optB86b-vdW run on Ru₃Ir₂Ni₂ intermetallic [R3̄m, #166] finished: electronic density of states near the Fermi level (within about 0.2 eV) = 1.285 states/eV per atom
r2SCAN run on rubidium silver fluoride (RbAgF₆) [R3̄m, #166] finished: ΔE_f = -1.5 eV per atom
PET-MAD-S 1.6 (machine-learned potential) run on Cd₃S₂Se₄Zn₃ [Pm, #6] finished: ΔE_f = -0.8 eV per atom
r2SCAN+rVV10 run on ZrHfSe4 [P2/m] (remark: doubtful: it includes the strain energy of another functional's geometry) finished: ΔE_f = -1.6 eV per atom
PET-OMAD-S+D3(BJ) (machine-learned potential) run on magnesium lanthanum zinc phosphide (Mg₂LaZnP₃) [P6₃/mmc, #194] (remark: without LO-TO splitting) finished: highest-frequency Γ mode without LO–TO splitting = 423 cm^-1
r2SCAN run on AsCaO₈PSr₂ [R3m, #160] finished: unit-cell edge length a = 5.463 Å, cell length c = 19.70 Å, density = 4.396 g/cc, mean NN distance = 1.796 Å
r2SCAN run on scandium indium aluminum oxide (ScInAl₂O₆) [Cm, #8] finished: average electron effective mass = 0.38 m_e
HSE06 run on Cs2Se5 [C2/m] finished: ΔE_f = -0.7 eV per atom
PBEsol+D3(BJ) run on Cl₄H₂Si₂ [P2₁/c, #14], under 2 GPa finished: theoretical direct band gap = 4.398 eV
PBEsol run on magnesium zirconium nitride (MgZr₄N₅) [Immm, #71] finished: B_0 = 243 GPa
r2SCAN+rVV10 run on ZrTaGaC [P3m1] finished: atomic volume = 15 Å^3/atom
HSE06+BSE run on O₂S [Aea2, #41], under 1.5 GPa finished: binding energy of the lowest Q = 0 exciton = 3.527 eV, lowest dipole-allowed exciton energy = 3.733 eV
MACE-MPA-0 (machine-learned potential) run on iridium silicide (Ir₈Si) [I4/mmm, #139], same cell size and shape as Ni₈Si finished: elastic tensor component C44 = 469.0 GPa, ν_H = 0.361, polycrystalline longitudinal sound velocity = 8.213 km/s, S-wave velocity of the polycrystalline material = 3.834 km/s, θ_D from elastic constants = 580.9 K
r2SCAN run on NaCl-type LaN finished: G_VRH = 71.74 GPa, Young's modulus (Voigt–Reuss–Hill average) = 182.0 GPa, elastic tensor component C11 = 221.9 GPa, elastic tensor component C12 = 85.90 GPa, elastic tensor component C44 = 74.34 GPa
PET-MAD-S 1.6 (machine-learned potential) run on CsBiSe2 [R3m] finished: elastic tensor component C44 = 19.16 GPa, ν_H = 0.271, polycrystalline longitudinal sound velocity = 3.023 km/s, S-wave velocity of the polycrystalline material = 1.695 km/s, θ_D from elastic constants = 172.8 K
N12-SX run on BaAu intermetallic [Pnma, #62] finished: theoretical E_gap = 0.0 eV